rocksalt MgO/ZnO (110) superlattice, cation planes per layer: 1 and 1 alternating, stress: 0, space group: P4/mmm, axes: pseudocubic, a ≤ b by PBEsol on r²SCAN+rVV10 geometries (remark: not checked against measurements) => a-axis Born effective charge averaged over the O atoms -2.18 e, mean O BEC along b -2.18 e, average Born effective charge of O along the c axis -2.19 e
(La, Al) co-substituted perovskite BaTiO3 (1 La on Ba sites and 1 Al on Ti sites per 8 formula units), single quasirandom supercell, fully relaxed at zero pressure, R3m phase, pseudocubic lattice parameters a ≤ b ≤ c by PBEsol on r²SCAN+rVV10 geometries (remark: not checked against measurements) => a-axis Born effective charge averaged over the O atoms -3.04 e, mean O BEC along b -3.04 e, average Born effective charge of O along the c axis -3.04 e
cell of 16 MgO formula units in the NaCl structure with 8 Zn substituting for Mg, single stress-free SQS cell, P1, axes apc ≤ bpc ≤ cpc by PBEsol on r²SCAN+rVV10 geometries (remark: not checked against measurements) => a-axis Born effective charge averaged over the O atoms -2.17 e, mean O BEC along b -2.17 e, average Born effective charge of O along the c axis -2.17 e
RP Sr5Sn4O13, SG Cmc21, stress = 0, ideal RP axes a ≤ b by PBEsol on r²SCAN+rVV10 geometries (remark: not checked against measurements) => a-axis Born effective charge averaged over the O atoms -2.27 e, mean O BEC along b -2.27 e, average Born effective charge of O along the c axis -2.24 e